Simulation summary

Calculations on TaInSe3 (Pnma, no. 62) with HSE yield a calculated min. direct gap of 0.42 eV and a calculated fundamental gap including spin–orbit effects of 0.43 eV.

Calculations on the (100) surface of Li2MoO4 (Fd-3m) with r2SCAN+U+rVV10 yield an E_surf of 0.65 J/m².

With a search for hops corrected in HSE06 (with a learned potential, which alone relaxed some or all structures), we obtain for β-divanadium pentoxide (P21/m, no. 11) (remark: here with no correction for the supercell's size) a V_O hopping barrier E_mig for the easiest percolating pathway at the HSE06 level of 0.95 eV.

With r²SCAN, we obtain for Ti8CN7 (Fm-3m, no. 225) a bulk modulus B0 of 293 GPa.

Calculations on Re2NiZn2TeO14 (P-31c, no. 163) with HSE yield a calculated fundamental gap including spin–orbit effects of 2.86 eV.

Calculations on PdZn15P32 (P1) with r²SCAN yield an E_f of -0.31 eV per atom.

With r2SCAN+rVV10, we obtain for a (122)-oriented ordered CdTe0.25Se0.75 surface (Pmm2, no. 25) an E_surf of 0.44 J/m².

Calculations on Cu2MgAl3PS5 (P-4m2) with HSE yield a calculated min. direct gap of 2.76 eV.

Calculations on the (110) surface of BaSrSb (I4/mmm) with r2SCAN+rVV10 yield an E_surf of 0.52 J/m².

With r2SCAN+U, we obtain for nickel orthogermanate (Fd-3m, no. 227) a calculated min. direct gap of 2.82 eV and a calculated fundamental gap including spin–orbit effects of 2.82 eV.

With r²SCAN, we obtain for C40 Al2W (treated as non-magnetic) an E_f of -0.02 eV per atom.

Calculations on Hf4K2Sb4ON (P4/mmm, no. 123) with r²SCAN yield a rigidity modulus of 27 GPa and a Young's modulus (Y) of 67 GPa.